Calculated properties

rev-vdW-DF2 gives O adlayer on the Ir(211) surface (1.09 nm² cell) an adlayer formation energy per adsorbate at 0.9/nm², with gas-phase O2 as the reference state of -2.63 eV, an adlayer formation energy per adsorbate at 3.7/nm², with gas-phase O2 as the reference state of -2.36 eV, an adlayer formation energy per adsorbate at 5.5/nm², with gas-phase O2 as the reference state of -2.07 eV, an adlayer formation energy per adsorbate at 7.3/nm², with gas-phase O2 as the reference state of -1.91 eV, an adlayer formation energy per adsorbate at 9.1/nm², with gas-phase O2 as the reference state of -1.76 eV and an adlayer formation energy per adsorbate at 11.0/nm², with gas-phase O2 as the reference state of -1.68 eV. PBE0-D3(BJ)//ωB97X-D3(BJ) gives the gas-phase dissociative electron attachment e⁻ + NiF(acac) → NiF⁻ + acac (acac: acetylacetonato) (remark: not checked against measurements; a ground state's spin is unsure) a thermodynamic threshold energy at 0 K of 2.83 eV. vdW-DF2 predicts that SnF4 on the bare copper (111) surface (coverage 1.14 per nm², intact) (remark: partly dissociated, with a bond stretched by over 18%) has a shortest F_ads–Cu_surf bond distance of 2.04 Å. RPBE//rev-vdW-DF2 gives the reaction C2H4* → CH2CH* + H* on Mo/N-terminated β-Mo2N(001) (remark: not checked against measurements) a reaction energy with each species adsorbed separately of 0.08 eV. r2SCAN gives an O atom (bonded to 2 In and 2 Zn; 3.42 Å from the defect) at an O vacancy (charge +2; the missing O was bonded to 1 In and 3 Zn; nearest metals In at 2.1 Å, Zn at 2.3 Å, Zn at 2.7 Å, Zn at 3.1 Å and Zn at 3.2 Å) in non-crystalline In-Zn oxide of metal composition In:Zn = 1:3 (remark: such values missed their lab check; a learned potential made the glass) a ¹⁷O quadrupolar coupling constant C_Q of -1.64 MHz and an EFG tensor asymmetry of 0.75. r2SCAN gives the recoil ejection of GeH from the surface of dimerized Si0.5Ge0.5(100) (2×1) with one H adsorbed on every dimer atom (kick along the outward normal to the group GeH as a whole, which has 1 Ge-Ge and 2 Ge-Si bonds to the surface and whose Ge lies 1.46 Å below the highest atom, 1.22 nm² cell at 0 K) (remark: Bader's method divides the host's own bonds unreliably) a q_Bader of the kicked Ge (before the kick) of 0.10 e, an average Bader charge on the bonded Ge neighbours prior to recoil of -0.13 e and an average Bader charge on the bonded Si neighbours prior to recoil of 0.48 e. LAK on r²SCAN geometries predicts that a Ga atom (bonded to 4 O; 3.12 Å from the defect) at an O vacancy holding two H (charge 0; as two H on metals; the missing O was bonded to 1 In, 1 Ga and 1 Zn; nearest metals Ga at 1.9 Å, Zn at 2.3 Å, In at 2.5 Å, Ga at 2.8 Å and Ga at 3.1 Å) in InGaZnO4 in the amorphous phase (remark: such values missed their lab check; a learned potential made the glass; includes a lasting rearrangement of the glass) has a gallium-71 quadrupolar coupling C_Q of 16.8 MHz. RPBE//rev-vdW-DF2 predicts that the reaction Mo(PhEt)2(g) + 16 HCOOH(g) → Mo(s) + 32 CO(g) + 26 H2(g) (PhEt: ethylbenzene) (remark: this method missed its lab check, putting depositions too far uphill) has an E_elec(products) − E_elec(reactants) of 34.01 eV, a ΔrG at 200 °C, pi = 1 bar for every gas of -0.13 eV, a ΔrG at 300 °C, pi = 1 bar for every gas of -5.83 eV and a ΔrG at 400 °C, pi = 1 bar for every gas of -11.56 eV. ωB97M-V//ωB97X-D3(BJ) gives MoO2Cl2 + HCHO → Mo(HCOO)(OH)Cl2 (addition, gas phase) (remark: not checked against measurements) a H(TS) − H(separated reactants) at 298 K for triplet step 1 of 2 of 231.8 kJ/mol. rev-vdW-DF2 gives the reaction Al(dmap)I2* → Al(dmap)I* + I* on Al/Ni-terminated NiAl(110) (dmap: 1-dimethylamino-2-propoxide) (remark: this method missed its lab check; the barrier may be far too high, as the path may not begin at the reactant's lowest pose; the path may not begin at the reactant's pose; no saddle was found on the path) a maximum energy along the proposed reaction path, relative to the gas-phase reactant of -1.04 eV. HSE06-D3(BJ)//r²SCAN+rVV10 gives the reaction [C6H5N]H* + AlMe2(OiPr) → [C6H5N]AlMe(OiPr)* + CH4 (AlMe2(OiPr) = isopropoxodimethylaluminium) at a full inhibitor layer of aniline (bound by aniline + OH* → C6H6N* + H2O; 4.5 per nm²), less one molecule per cell, on amorphous Al2O3 with 7.2 OH per 100 Å² of surface (1.11 nm² cell) (remark: not checked against measurements; one patch of a glass that a learned potential made; the slab has a lower form) a transition-state energy relative to the separated reactants of -0.01 eV, an activation barrier from the adsorbed state of 1.05 eV, a reaction energy with the products still adsorbed, referenced to the separated reactants of -1.24 eV and an E(separated products) − E(separated reactants) of -1.32 eV. B2GP-PLYP-D3(BJ)//ωB97X-D3(BJ) predicts that SiFI2⁻ formation by electron attachment to gas-phase SiFBrI2 with loss of a neutral bromine atom (remark: not checked against measurements) has a thermodynamic threshold energy at 0 K of 0.72 eV. r2SCAN predicts that H segregated to the coincidence interface between Cu(111) and C-terminated 3C-SiC(-1-1-1) (substituting on the most compressed Cu site, one solute atom per 0.72 nm², matched at 13:9 surface cells, rotated by 13.9°, SiC strained by -1.4% and -1.4%) (remark: not checked against measurements; an idealized interface, with no sites tried inside the SiC) has a segregation energy with respect to the interstitial solute in bulk Cu (negative if bound) of -0.48 eV. r²SCAN-D4//ωB97X-D3(BJ) gives the gas-phase dissociative ionization e⁻ + LaCl2(SMe) → LaCl2⁺ + SMe + 2 e⁻ (remark: not checked against measurements) a thermodynamic threshold energy at 0 K of 9.55 eV. PBEsol ΔSCF on r²SCAN+rVV10 geometries gives a surface Hf atom (bonded to 6 O, and to Cl of the adsorbate; 3.1 Å below the adsorbate-free surface's top heavy atom) beside the adsorbed product of the step O-H* + HfCl4 → O-HfCl3* + HCl on a-HfO2 functionalized with OH at 6.7 groups/nm² (coverage 0.84 per nm²) (remark: its lab check passed, but had no case like this; one small patch, and a learned potential made the glass; the product may have lower forms; less sure for a transition metal in a compound) a Hf 4f7/2 relative binding energy (substrate line set to zero) of 0.48 eV. r²SCAN+rVV10 predicts that the 180° domain wall on the (11-20) plane in wurtzite Zn0.500Mg0.500O (the armchair inversion boundary, one random arrangement of 240 sites) has a unit-cell edge a of a single domain of 3.247 Å and a c-axis lattice parameter (single domain) of 5.133 Å.